We ran LAK on r2SCAN geometries on a Ga atom (bonded to 5 O at 1.88 to 2.07 Å) in amorphous In-Ga oxide (In:Ga = 1:1) (defect-free, quenched sample 8) (remark: such values missed their lab check; a learned potential made the glass) and found that its ⁷¹Ga C_Q is -21.6 MHz.
We ran LAK on r2SCAN geometries on a Ga atom (bonded to 4 O; 3.69 Å from the defect) at an O vacancy holding two H (charge 0; as two H on metals; the missing O was bonded to 2 Ga and 1 Zn; nearest metals Ga at 1.7 Å, Ga at 1.9 Å, Zn at 2.0 Å, Zn at 3.0 Å and Ga at 3.1 Å) in amorphous oxide of Ga and Zn in the atomic ratio 2:1 (remark: such values missed their lab check; a learned potential made the glass) and found that its ⁷¹Ga C_Q is -23.7 MHz.
When a Ga atom (bonded to 4 O; 1.98 Å from the defect) at an O vacancy (charge 0; the missing O was bonded to 2 Ga and 1 Zn; nearest metals Ga at 1.4 Å, Zn at 1.9 Å, Ga at 2.0 Å, Ga at 3.3 Å and Ga at 3.4 Å) in amorphous oxide of Ga and Zn in the atomic ratio 1:1 is calculated with LAK on r2SCAN geometries (remark: such values missed their lab check; a learned potential made the glass), the ⁷¹Ga C_Q is 21.0 MHz.
When a Ga atom (bonded to 4 O at 1.80 to 1.88 Å) in amorphous mixed oxide of indium, gallium and zinc in the atomic proportions 3:2:1 (defect-free quenched configuration #6) is calculated with LAK on r2SCAN geometries (remark: such values missed their lab check; a learned potential made the glass), the ⁷¹Ga C_Q is -18.5 MHz.
When a Ga atom (bonded to 4 O; 3.60 Å from the defect) at an O vacancy with one H 2.4 Å away (charge -1; as H on metal; the missing O was bonded to 1 Ga and 3 Zn; the metals nearest to the vacant site are Zn at 1.6 Å, Ga at 1.8 Å, Zn at 2.0 Å, Zn at 2.5 Å and Zn at 3.5 Å) in amorphous oxide of Ga and Zn in the atomic ratio 1:2 is calculated with LAK on r2SCAN geometries (remark: such values missed their lab check; a learned potential made the glass; metals trap two of the electrons, and in HSE06 such forms are almost never as stable as charge +1), the ⁷¹Ga C_Q is 12.5 MHz.
When a Ga atom (bonded to 4 O at 1.85 to 1.93 Å) in amorphous oxide of Ga and Zn in the atomic ratio 5:1 (defect-free quenched configuration #3) is calculated with r2SCAN with semicore states (remark: such values missed their lab check; a learned potential made the glass), the ⁷¹Ga C_Q is 28.2 MHz.
We ran LAK on r2SCAN geometries on a Ga atom (bonded to 4 O at 1.82 to 1.93 Å) in amorphous mixed oxide of indium, gallium and zinc in the atomic proportions 1:4:1 (defect-free quenched configuration #6) (remark: such values missed their lab check; a learned potential made the glass; the sign means little, as η is near 1) and found that its ⁷¹Ga C_Q is -19.7 MHz.
When a Ga atom (bonded to 4 O at 1.83 to 1.88 Å) (the lower in coupling of 2 such) in amorphous mixed oxide of indium, gallium and zinc in the atomic proportions 1:2:1 (defect-free quenched configuration #6) is calculated with r2SCAN with semicore states (remark: such values missed their lab check; a learned potential made the glass), the ⁷¹Ga C_Q is -10.8 MHz.
We ran LAK on r2SCAN geometries on a Ga atom (bonded to 5 O; 3.13 Å from the defect) at interstitial H (charge +1; as a hydroxyl; nearest metals Ga at 2.5 Å, In at 2.7 Å, In at 2.8 Å, Ga at 3.1 Å and In at 3.1 Å) in amorphous In-Ga oxide (In:Ga = 2:1) (remark: such values missed their lab check; a learned potential made the glass; includes a lasting rearrangement of the glass) and found that its ⁷¹Ga C_Q is 12.4 MHz.
We ran HSE06 on r2SCAN geometries on a Ga atom (bonded to 4 O; to 5 O without the defect; 3.36 Å from the defect) at an O vacancy (charge 0; the missing O was bonded to 3 In and 1 Zn; nearest metals In at 2.2 Å, In at 2.3 Å, Zn at 2.4 Å, Zn at 3.2 Å and Zn at 3.2 Å) in amorphous mixed oxide of indium, gallium and zinc in the atomic proportions 2:1:3 (remark: such values missed their lab check; a learned potential made the glass; it may ionize in a larger cell; includes a lasting rearrangement of the glass) and found that its ⁷¹Ga C_Q is 19.7 MHz.
When a Ga atom (bonded to 4 O at 1.82 to 1.97 Å) in amorphous mixed oxide of indium, gallium and zinc in the atomic proportions 2:3:1 (defect-free quenched configuration #6) is calculated with r2SCAN with semicore states (remark: such values missed their lab check; a learned potential made the glass), the ⁷¹Ga C_Q is 28.4 MHz.
When a Ga atom (neighbours O at 1.81, 1.82, 1.84 and 1.92 Å; nearest metal Ga at 2.91 Å; 2.51 Å from the defect) at interstitial H (charge +1; as a hydroxyl; nearest metals Ga at 2.5 Å, In at 2.6 Å, Ga at 2.7 Å, Ga at 2.8 Å and In at 3.2 Å) in amorphous oxide of In and Ga in the atomic ratio 1:2 is calculated with LAK on r2SCAN geometries (remark: such values missed their lab check; a learned potential made the glass; the sign means little, as η is near 1), the ⁷¹Ga C_Q is -22.8 MHz and the asymmetry parameter of the nuclear quadrupole interaction is 0.96.
We ran r²SCAN on a Ga atom (bonded to 4 O; to 5 O without the defect; 2.18 Å from the defect) at an O vacancy with one H 2.8 Å away (charge -1; as H on metal; the missing O was bonded to 2 In, 1 Ga and 1 Zn; the metals nearest to the vacant site are In at 1.5 Å, In at 2.1 Å, Zn at 2.2 Å, Ga at 2.2 Å and Ga at 3.4 Å) in amorphous In-Ga-Zn oxide (In:Ga:Zn = 3:1:2) (remark: such values missed their lab check; a learned potential made the glass; metals trap two of the electrons, and in HSE06 such forms are almost never as stable as charge +1) and found that its ⁷¹Ga C_Q is 13.2 MHz and its asymmetry parameter of the nuclear quadrupole interaction is 0.17.
When a Ga atom (bonded to 4 O at 1.83 to 1.90 Å) in amorphous mixed oxide of indium, gallium and zinc in the atomic proportions 1:1:4 (defect-free quenched configuration #6) is calculated with r2SCAN with semicore states (remark: such values missed their lab check; a learned potential made the glass), the ⁷¹Ga C_Q is 12.3 MHz.
When a Ga atom (bonded to 4 O; 3.74 Å from the defect) at an O vacancy with one H 2.4 Å away (charge -1; as H on metal; the missing O was bonded to 4 Zn; the metals nearest to the vacant site are Zn at 1.6 Å, Zn at 1.6 Å, Zn at 1.8 Å, Zn at 2.3 Å and Zn at 3.2 Å) in amorphous oxide of Ga and Zn in the atomic ratio 1:5 is calculated with r²SCAN (remark: such values missed their lab check; a learned potential made the glass; the structure isn't a minimum in HSE06; it may ionize in a larger cell; metals trap two of the electrons, and in HSE06 such forms are almost never as stable as charge +1), the ⁷¹Ga C_Q is 21.9 MHz and the asymmetry parameter of the nuclear quadrupole interaction is 0.76.
When a Ga atom (neighbours O at 1.81, 1.84 and 1.87 Å; H at 1.60 Å; nearest metal Ga at 3.04 Å; 1.6 Å from the defect) at an O vacancy holding two H (charge +2; as one H on metal and a hydroxyl; the missing O was bonded to 3 Ga; nearest metals Ga at 1.8 Å, Ga at 1.9 Å, Ga at 2.3 Å, Ga at 3.0 Å and Ga at 3.7 Å) in non-crystalline Ga$_2$O$_3$ is calculated with r²SCAN (remark: such values missed their lab check; a learned potential made the glass), the ⁷¹Ga C_Q is -14.4 MHz and the asymmetry parameter of the nuclear quadrupole interaction is 0.34.
When a Ga atom (neighbours O at 1.82, 1.84, 1.85 and 1.88 Å; nearest metal Zn at 2.84 Å; 3.35 Å from the defect) at an O vacancy (charge +2; the missing O was bonded to 1 Ga and 3 Zn; nearest metals Zn at 2.2 Å, Ga at 2.3 Å, Zn at 2.5 Å, Zn at 2.6 Å and Ga at 3.1 Å) in amorphous In-Ga-Zn oxide (In:Ga:Zn = 1:3:6) is calculated with LAK on r2SCAN geometries (remark: such values missed their lab check; a learned potential made the glass; includes a lasting rearrangement of the glass), the ⁷¹Ga C_Q is 17.9 MHz and the asymmetry parameter of the nuclear quadrupole interaction is 0.74.
When a Ga atom (bonded to 4 O; 3.65 Å from the defect) at interstitial H (charge -1; as a hydroxyl; nearest metals Zn at 2.7 Å, Ga at 2.7 Å, Ga at 2.9 Å, In at 2.9 Å and Ga at 3.2 Å) in amorphous In-Ga-Zn oxide (In:Ga:Zn = 1:3:2) is calculated with HSE06 on r2SCAN geometries (remark: such values missed their lab check; a learned potential made the glass; metals trap two of the electrons, and in HSE06 such forms are almost never as stable as charge +1), the ⁷¹Ga C_Q is 20.5 MHz.
When a Ga atom (bonded to 5 O at 1.90 to 2.04 Å) in amorphous mixed oxide of indium, gallium and zinc in the atomic proportions 2:1:2 (defect-free quenched configuration #7) is calculated with r2SCAN with semicore states (remark: such values missed their lab check; a learned potential made the glass), the ⁷¹Ga C_Q is 17.8 MHz.
We ran HSE06 on r2SCAN geometries on a Ga atom (neighbours O at 1.79, 1.83 and 1.87 Å; H at 1.64 Å; nearest metal Ga at 3.04 Å; 1.64 Å from the defect) at an O vacancy holding one H (charge +1; as H on metal; the missing O was bonded to 1 In and 2 Ga; nearest metals Ga at 1.7 Å, Ga at 1.8 Å, In at 2.6 Å, Ga at 3.3 Å and In at 3.7 Å) in amorphous oxide of In and Ga in the atomic ratio 1:5 (remark: such values missed their lab check; a learned potential made the glass; the sign means little, as η is near 1) and found that its ⁷¹Ga C_Q is -12.0 MHz and its asymmetry parameter of the nuclear quadrupole interaction is 0.98.
When a Ga atom (bonded to 4 O; 2.38 Å from the defect) at interstitial H (charge -1; as a hydroxyl; nearest metals Ga at 2.4 Å, In at 2.5 Å, Ga at 2.5 Å, Zn at 2.6 Å and Zn at 2.6 Å) in amorphous In-Ga-Zn oxide (In:Ga:Zn = 5:1:6) is calculated with LAK on r2SCAN geometries (remark: such values missed their lab check; a learned potential made the glass; it may ionize in a larger cell; metals trap two of the electrons, and in HSE06 such forms are almost never as stable as charge +1; includes a lasting rearrangement of the glass), the ⁷¹Ga C_Q is 15.0 MHz.
We ran HSE06 on r2SCAN geometries on a Ga atom (bonded to 5 O; 2.64 Å from the defect) at an O vacancy holding one H (charge -1; as H on metal; the missing O was bonded to 3 In and 1 Zn; nearest metals In at 1.9 Å, Zn at 2.2 Å, In at 2.3 Å, In at 2.5 Å and Ga at 3.2 Å) in amorphous mixed oxide of indium, gallium and zinc in the atomic proportions 4:1:1 (remark: such values missed their lab check; a learned potential made the glass; it may ionize in a larger cell; metals trap two of the electrons, and in HSE06 such forms are almost never as stable as charge +1) and found that its ⁷¹Ga C_Q is 23.9 MHz.